When the band of the symmetric C-H stretch of CH2 bonded to C and O (mixed with the symmetric C-H stretch of CH3 bonded to C; one mode per cell) at the reacting site after the step O-H* + SiMe3(OEt) → O-SiMe2(OEt)* + CH4 on a-SiO2 surface at a coverage of 4.1 OH/nm² (1.5 nm² surface cell) is calculated with r2SCAN+rVV10 (remark: not checked against measurements; one small patch, and a learned potential made the glass; the product may have lower forms), the infrared intensity per cell for polarization perpendicular to the surface is 0.4 km/mol.